DFT results

When Al substituting for Mg in MgIrP in Pnma (1 in 8) is calculated with HSE06 (remark: doubtful: the cell isn't fully relaxed), the substitution energy E_sub is 1.02 eV.

We ran GGA-PBEsol on ZrTiTe3 in P2_1/m, No. 11 and found that its mean density of states in a window of roughly ±0.2 eV centred on EF is 0.706 states/eV per atom, its Voigt–Reuss–Hill shear modulus is 32.48 GPa, its Hill-averaged Young's modulus is 81.02 GPa, its Voigt-Reuss-Hill Poisson ratio ν_VRH is 0.247, its aggregate compressional wave velocity VP is 3.758 km/s and its polycrystalline shear wave velocity is 2.178 km/s.

We ran HSE06 on CoNi3Cu2(100) surface in Pmn2_1, No. 31 (film thickness 3.7 Å) and found that its magnetic moment per atom is 0.80 μB/atom.

When Al4Te4BrClI2 in P1, No. 1 is calculated with LDA (remark: doubtful: it includes the strain energy of another functional's geometry), the formation energy is -0.77 eV/atom.

We ran HSE06 on Li3Lu3Se5S in Cm and found that its average volume per atom is 21.8 A^3/atom.

We ran r²SCAN on BaCaLa2Rh in P2/m, No. 10 and found that its mean density of states in a window of roughly ±0.4 eV centred on EF is 0.967 states/eV per atom.

We ran BEEF-vdW on a neutral Pt-on-Zn antisite (5-fold site) in Y3Pt2Zn9 in C2/m (28-atom cell, from the pure elements) (remark: doubtful: it includes the strain energy of another functional's geometry) and found that its ΔEf is -1.01 eV.

We ran r²SCAN on YGa3(111) surface in Pm-3m, No. 221 (film thickness 12.2 Å) and found that its mean NN distance is 2.893 angstrom, its extent of the slab's atomic coordinates along the surface normal is 9.969 angstrom and its minimum atomic pair distance r_min is 2.750 angstrom.